Computed values

## Ga2NiRh3 (space group P-3m1, trigonal)
BEEF-vdW results
formation energy: -0.49 eV/atom

## Nb2PtS4Se2 (space group C2/m, monoclinic), +2.4% (010) biaxial strain
rVV10 results
density of states within about 0.2 eV of the Fermi level: 0.190 states/eV per atom
energy relative to the unstrained cell: 7.900 meV/atom
mean in-plane stress, positive in tension: 2.370 GPa